Calculated properties

With DD-PBE0 on HSE06 geometries, we obtain for an In atom occupying a Hf lattice site paired with a F atom occupying an O lattice site in monoclinic hafnium oxide (charge +1, spin 1/2, on the O site with 3 Hf at a mean 2.08 Å, about C1 symmetry, nucleus: O with 3 Hf at 2.04 to 2.16 Å, 2.69 Å from the atom with the most spin) an isotropic ¹⁷O hyperfine coupling a of -12.0 MHz, an axial ¹⁷O hyperfine coupling b (A∥ = a + 2b) of -14.5 MHz, a quadrupole coupling eQVzz/h of ¹⁷O of -1.64 MHz and a net spin on the atom (in its Voronoi cell) of 0.085 electrons.
Calculations on a Ta atom occupying a Zr lattice site paired with a Ge atom occupying a Zr lattice site in monoclinic zirconia (charge 0, spin 1/2, about C1 symmetry, nucleus: O with 3 Zr at 2.10 to 2.22 Å, 2.42 Å from the atom with the most spin) with DD-PBE0 on HSE06 geometries (remark: this charge is never the stable one) yield an isotropic ¹⁷O hyperfine coupling a of -37.8 MHz, an axial ¹⁷O hyperfine coupling b (A∥ = a + 2b) of -8.78 MHz, a quadrupole coupling eQVzz/h of ¹⁷O of -0.91 MHz and a net spin on the atom (in its Voronoi cell) of 0.065 electrons.
Calculations on an Au atom occupying an Al lattice site in α-alumina (charge -1, spin 1/2, about C1 symmetry, nucleus: O with 3 Al at 1.81 to 1.93 Å and 1 Au at 2.05 Å, 2.05 Å from the atom with the most spin) with DD-PBE0 on HSE06 geometries yield an isotropic ¹⁷O hyperfine coupling a of -47.2 MHz, an axial ¹⁷O hyperfine coupling b (A∥ = a + 2b) of -19.5 MHz and a net spin on the atom (in its Voronoi cell) of 0.105 electrons.
Calculations on Fe on Ga's site next to Hf on Ga's site in β-Ga2O3 in C2/m (charge +1, spin 5/2, on the Ga site with 6 O at a mean 2.00 Å and the Ga site with 6 O at a mean 2.00 Å, about C1 symmetry, nucleus: O with 1 Ga at 1.85 Å, 1 Fe at 2.01 Å and 1 Hf at 2.01 Å, 2.01 Å from the atom with the most spin) with HSE yield an isotropic ¹⁷O hyperfine coupling a of -12.0 MHz, an axial ¹⁷O hyperfine coupling b (A∥ = a + 2b) of -2.22 MHz, a quadrupole coupling eQVzz/h of ¹⁷O of -3.68 MHz, a field-gradient asymmetry η of 0.54, a net spin on the atom (in its Voronoi cell) of 0.103 electrons and a net s spin on the atom (in its PAW sphere) of 0.007 electrons.
Calculations on Ag on Zn's site next to a vacancy of Zn in wurtzite ZnO in P63mc (charge 0, spin 1/2, about Cs symmetry, nucleus: O with 3 Zn at 2.01 Å, with the most spin) with DD-PBE0 on HSE06 geometries yield an isotropic ¹⁷O hyperfine coupling a of -53.1 MHz, an axial ¹⁷O hyperfine coupling b (A∥ = a + 2b) of -127 MHz, a quadrupole coupling eQVzz/h of ¹⁷O of -13.3 MHz and a net spin on the atom (in its Voronoi cell) of 0.863 electrons.
Calculations on a La atom occupying a Hf lattice site paired with a F atom occupying an O lattice site in HZO in Pc (polar orthorhombic phase, Hf and Zr in alternate (001) planes, charge -1, spin 1/2, on the O site with 1 Hf and 2 Zr at a mean 2.11 Å, about C1 symmetry, nucleus: O with 2 Zr at 2.06 to 2.23 Å, 1 Hf at 2.15 Å and 1 La at 2.82 Å, 2.23 Å from the atom with the most spin) with r2SCAN on HSE06 geometries (remark: in a test radical the isotropic part was over 25% off the all-electron value) yield an isotropic ¹⁷O hyperfine coupling a of -8.85 MHz and an axial ¹⁷O hyperfine coupling b (A∥ = a + 2b) of -4.60 MHz.
With DD-PBE0 on HSE06 geometries, we obtain for a Na interstitial defect paired with a Hf atom occupying a Si lattice site in low quartz (silica) (charge 0, spin 1/2, about C1 symmetry, nucleus: O with 2 Si at 1.62 to 1.63 Å, 3.39 Å from the atom with the most spin) (remark: this charge is never the stable one) an isotropic ¹⁷O hyperfine coupling a of -14.0 MHz, an axial ¹⁷O hyperfine coupling b (A∥ = a + 2b) of -1.71 MHz, a quadrupole coupling eQVzz/h of ¹⁷O of -5.59 MHz and a net spin on the atom (in its Voronoi cell) of 0.028 electrons.
With DD-PBE0 on HSE06 geometries, we obtain for a Mo atom occupying a Ge lattice site in argutite (germanium dioxide) (charge +1, spin 1/2, about D2h symmetry, nucleus: O with 2 Ge at 1.91 to 1.92 Å and 1 Mo at 1.92 Å, 1.92 Å from the atom with the most spin, mean of 2 alike) an isotropic ¹⁷O hyperfine coupling a of 2.65 MHz, an axial ¹⁷O hyperfine coupling b (A∥ = a + 2b) of 1.28 MHz, a quadrupole coupling eQVzz/h of ¹⁷O of 4.72 MHz and a net spin on the atom (in its Voronoi cell) of -0.005 electrons.